## dimerized Ge(100)-(2×1) with one terminal Ge-H bond per dimer atom, etch step (*Ge)2(*GeH)GeH + NF2(g) → (*Ge)2(*GeH)Ge• + NHF2(g) (NF2• taking H), simulation cell of 1.28 nm²
RPBE//r2SCAN+rVV10 results
remark: not checked against measurements
binding energy of the reactant to the surface (negative if bound): 0.14 eV
E_rxn (non-interacting products minus non-interacting reactants): -0.23 eV
energy of reaction from infinitely separated reactants to surface-bound products prior to desorption: -0.12 eV
desorption energy E_des of the volatile product: -0.11 eV

## Si(100)(2×1)-F, one F atop each dimer atom, etch step (*Si)SiF3 + Cl(g) → *Si• + SiClF3(g) (Cl• breaking the last Si-Si back bond; once the site has reacted with 2 F2), surface area of 1.18 nm² per cell
r2SCAN+rVV10 results
remark: not checked against measurements; without the halogen atom's spin-orbit coupling
initial-state adsorption energy E_ads (negative values indicate binding): -0.17 eV
energy of the separated products relative to the separated reactants: -2.35 eV

## hydroxylated α-cristobalite SiO2(101) with 4.9 single silanols per nm², reaction O-Co(EtCp)* + H2O → O-Co(OH)* + EtCpH (co-reactant's ligand exchange; following O-H* + Co(EtCp)2 → O-Co(EtCp)* + EtCpH; the grafted Co is bonded to one O and one OH of the surface), A = 1.63 nm² per surface cell
rev-vdW-DF2//r2SCAN+rVV10 results
remark: not checked against measurements; its electronic state is in doubt
binding energy before reaction (negative if bound): -1.24 eV

## β-Si3N4(0001) surface with 6.0 NH2/nm² and 6.0 NH/nm², reaction N-H* + Cu(dmap)2 → N-Cu(dmap)* + Hdmap (first ligand exchange; dmap = 1-dimethylamino-2-propoxo), A = 1.50 nm² per surface cell
HSE06-D3(BJ)//r2SCAN+rVV10 results
remark: not checked against measurements
binding energy before reaction (negative if bound): -0.97 eV
reaction energy with both reactants and products at infinite separation: 0.45 eV
energy change from the separated reactants to the separated products, at the energetically preferred site found: -0.21 eV
E_rxn with the gaseous product still adsorbed, relative to the separated reactants: -0.13 eV
desorption energy of the gas-phase product: 0.58 eV

## am-Al2O3 with 7.2 F per nm² of surface, ligand transfer F* + HCOOH → HCOO* + HF, which hands HCOO to a top Al atom (originally bonded to 2 O and 2 F), surface area of 1.11 nm² per cell
RPBE//r2SCAN+rVV10 results
remark: not checked against measurements; one patch of a glass that a learned potential made; the surface is metastable, as it has a lower form
initial-state adsorption energy E_ads (negative values indicate binding): -0.33 eV
energy change of reaction at infinite separation of reactants and products, using the lowest-energy form of the surface found: -0.09 eV

## pristine (10-10) facet of AlN, reaction C3H8(g) → CH(CH3)2* + H* (dissociative adsorption; CH(CH3)2 goes to the Al atom and H to the N atom) at two top atoms that face each other across a trough (bare Al and bare N), in-plane supercell area of 1.23 nm²
rev-vdW-DF2//r2SCAN+rVV10 results
remark: not checked against measurements
initial-state adsorption energy ΔE_ads (negative if energetically favourable): -0.53 eV
energy of reaction from isolated reactants to product: -1.00 eV

## Si0.5Ge0.5(100)-2×1 capped with one Cl per dimer atom, etch step (*Si)2(*SiCl)GeCl + Cl(g) → (*Si)(*SiCl)GeCl2 + *Si• (Cl• breaking the Ge-Si back bond, from the Ge side), four-coordinate germanium site, initial bond distances 2.16 Å to chlorine and 2.40, 2.41 and 2.46 Å to silicon, 1.22 nm² cell
HSE06-D3(BJ)//r2SCAN+rVV10 results
remark: not checked against measurements; one random arrangement of the alloy; without the halogen atom's spin-orbit coupling
initial-state adsorption energy E_ads (negative values indicate binding): -0.23 eV

## pristine Ag(111) surface, reaction TiCl4 → TiCl3* + Cl* (dissociative adsorption), A = 1.15 nm² per surface cell
RPBE//r2SCAN+rVV10 results
remark: not checked against measurements
binding energy before reaction (negative if bound): 0.53 eV
energy of the product relative to the separated reactants: 1.18 eV